First-principles data

Calculations on C15 LaRh₂ with r2SCAN yield a nearest neighbours (Rh–Rh) of 2.71 Å and a nearest neighbours (La–Rh) of 3.17 Å.

Calculations on Li₃U₂PuS₆ (space group C2/m, no. 12) with r2SCAN yield a nearest neighbours (Li–S) of 2.73 Å, a nearest neighbours (U–S) of 2.78 Å and a nearest neighbours (Pu–S) of 2.81 Å.

With r2SCAN+rVV10, we obtain for K₄Ag₂AsP (space group Amm2, no. 38) a nearest neighbours (Ag–P) of 2.44 Å, a nearest neighbours (Ag–As) of 2.54 Å, a nearest neighbours (K–K) of 3.33 Å and a nearest neighbours (K–P) of 3.35 Å.

With r2SCAN, we obtain for Ni₃PtSi₄ (space group Pmm2, no. 25) a nearest neighbours (Ni–Si) of 2.33 Å and a nearest neighbours (Pt–Si) of 2.37 Å.

Calculations on Bi3MnS6 (space group P21/m) with r2SCAN yield a nearest neighbours (Mn–S) of 2.31 Å and a nearest neighbours (Bi–S) of 2.55 Å.

Calculations on Mn₂AgAu₆ (space group C2/m, no. 12) with r2SCAN yield a nearest neighbours (Au–Au) of 2.79 Å, a nearest neighbours (Mn–Au) of 2.81 Å and a nearest neighbours (Ag–Au) of 2.84 Å.

With r2SCAN+U+rVV10, we obtain for TlBaFe₂Cl₈ (space group C2/m, no. 12) a nearest neighbours (Fe–Cl) of 2.22 Å, a nearest neighbours (Ba–Cl) of 3.11 Å and a nearest neighbours (Tl–Cl) of 3.21 Å.

Calculations on CrPdPt₆ (space group P4/mmm, no. 123) with r2SCAN yield a nearest neighbours (Cr–Pt) of 2.73 Å, a nearest neighbours (Pt–Pt) of 2.73 Å and a nearest neighbours (Pd–Pt) of 2.76 Å.

With r2SCAN, we obtain for Ti2MnPt3 (space group P4/mmm) a nearest neighbours (Mn–Pt) of 2.74 Å and a nearest neighbours (Ti–Pt) of 2.75 Å.

With r2SCAN, we obtain for Ni₁₅SnGe₄ (space group P4/mmm, no. 123) a nearest neighbours (Ni–Ge) of 2.48 Å, a nearest neighbours (Ni–Ni) of 2.49 Å and a nearest neighbours (Ni–Sn) of 2.52 Å.

With r2SCAN, we obtain for Li₂YAlGe₂ (space group Pmc2₁, no. 26) a nearest neighbours (Al–Ge) of 2.52 Å, a nearest neighbours (Li–Ge) of 2.63 Å and a nearest neighbours (Y–Ge) of 2.88 Å.

Calculations on Na₂AuAsI₆ (space group R3, no. 146) with r2SCAN+rVV10 yield a nearest neighbours (Au–I) of 2.68 Å, a nearest neighbours (As–I) of 2.77 Å and a nearest neighbours (Na–I) of 3.13 Å.

Calculations on HfTi2NiPd3As4 (space group Pm) with r2SCAN yield a nearest neighbours (Ni–As) of 2.35 Å, a nearest neighbours (Pd–As) of 2.45 Å, a nearest neighbours (Ti–As) of 2.53 Å and a nearest neighbours (Hf–As) of 2.70 Å.

Calculations on Y₂Mo₂Ge₂C (space group C2/m, no. 12) with r2SCAN yield a nearest neighbours (Mo–C) of 2.00 Å, a nearest neighbours (Mo–Ge) of 2.57 Å and a nearest neighbours (Y–C) of 2.61 Å.

Calculations on Ca₂PdPt₂ (space group Immm, no. 71) with r2SCAN yield a nearest neighbours (Pt–Pt) of 2.62 Å, a nearest neighbours (Pd–Pt) of 2.66 Å and a nearest neighbours (Ca–Pt) of 2.93 Å.

With r2SCAN, we obtain for CsPaF6 (space group R-3) a nearest neighbours (Pa–F) of 2.10 Å and a nearest neighbours (Cs–F) of 3.10 Å.

With r2SCAN+rVV10, we obtain for K₂CePuS₄ (space group P2/m, no. 10) a nearest neighbours (Pu–S) of 2.83 Å, a nearest neighbours (Ce–S) of 2.86 Å and a nearest neighbours (K–S) of 3.19 Å.

With r2SCAN+rVV10, we obtain for Li₂AgI₃ (space group Cc, no. 9) a nearest neighbours (Li–I) of 2.74 Å and a nearest neighbours (Ag–I) of 2.83 Å.

Calculations on SrLaCu₂Sb₂ (space group P3̄m1, no. 164) with r2SCAN+rVV10 yield a nearest neighbours (Cu–Sb) of 2.57 Å, a nearest neighbours (La–Cu) of 3.23 Å and a nearest neighbours (Sr–Sb) of 3.40 Å.

With r2SCAN+rVV10, we obtain for FrCuUTe₃ (space group Cmcm, no. 63) a nearest neighbours (Cu–Te) of 2.61 Å, a nearest neighbours (U–Te) of 3.02 Å and a nearest neighbours (Fr–Te) of 3.85 Å.

Calculations on CoRh₂Al₈ (space group Immm, no. 71) with r2SCAN yield a nearest neighbours (Co–Al) of 2.55 Å and a nearest neighbours (Rh–Al) of 2.56 Å.

With r2SCAN, we obtain for Sc₂ZrRh (space group Imm2, no. 44) a nearest neighbours (Zr–Rh) of 2.66 Å and a nearest neighbours (Sc–Rh) of 2.68 Å.

With r2SCAN+rVV10, we obtain for CaAg₂GeSe₄ (space group Pmn2₁, no. 31) a nearest neighbours (Ge–Se) of 2.35 Å, a nearest neighbours (Ag–Se) of 2.59 Å and a nearest neighbours (Ca–Se) of 2.84 Å.

With r2SCAN+U, we obtain for Sr₂V₂OF₁₀ (space group Cmce, no. 64) a nearest neighbours (V–O) of 1.55 Å, a nearest neighbours (V–F) of 1.84 Å and a nearest neighbours (Sr–F) of 2.46 Å.

Calculations on Pb₂(HF₂)F₃ (space group Cmcm, no. 63) with r2SCAN+rVV10 yield a nearest neighbours (H–F) of 1.13 Å and a nearest neighbours (Pb–F) of 2.26 Å.

With r2SCAN, we obtain for YPd4As2 (space group Cmmm) a nearest neighbours (Pd–As) of 2.42 Å and a nearest neighbours (Y–Pd) of 3.16 Å.

With r2SCAN, we obtain for Ca₄PdIn (space group C2/c, no. 15) a nearest neighbours (Ca–Pd) of 2.99 Å and a nearest neighbours (Ca–In) of 3.30 Å.

With r2SCAN+rVV10, we obtain for Ga₂Se₃ (space group C2/m, no. 12) a nearest neighbours (Ga–Se) of 2.34 Å.

Calculations on CdMn₂SnO₆ (space group R3, no. 146) with r2SCAN+U yield a nearest neighbours (Mn–O) of 1.92 Å, a nearest neighbours (Sn–O) of 2.05 Å and a nearest neighbours (Cd–O) of 2.21 Å.

Calculations on NaLiCe₂Br₈ (space group P2/m, no. 10) with r2SCAN+U yield a nearest neighbours (Li–Br) of 2.77 Å, a nearest neighbours (Ce–Br) of 2.87 Å and a nearest neighbours (Na–Br) of 2.97 Å.

With r2SCAN, we obtain for BaZn₄Ga₂ (space group Cmmm, no. 65) a nearest neighbours (Zn–Ga) of 2.58 Å and a nearest neighbours (Ba–Ga) of 3.39 Å.

Calculations on La₃PdGe₃ (space group C2/m, no. 12) with r2SCAN yield a nearest neighbours (Ge–Ge) of 2.50 Å, a nearest neighbours (Pd–Ge) of 2.58 Å and a nearest neighbours (La–Ge) of 3.08 Å.